Simulation summary

Crystal & Symmetry & Case & Method & d(W–C) of the most stretched bond at shear strain γ = 0% [Å] & d(W–C) of the most stretched bond at shear strain γ = 1.4% [Å] & d(W–C) of the most stretched bond at shear strain γ = 3.5% [Å] & d(W–C) of the most stretched bond at shear strain γ = 7% [Å] & d(W–C) of the most stretched bond at shear strain γ = 10.5% [Å] & d(W–C) of the most stretched bond at shear strain γ = 12.2% [Å] \\
\hline
WC & P-6m2 & WC-type structure, in shear on (10-10) along [0001], other stresses relaxed & DFT-r2SCAN & 2.199 & 2.215 & 2.240 & 2.290 & 2.355 & 2.399 \\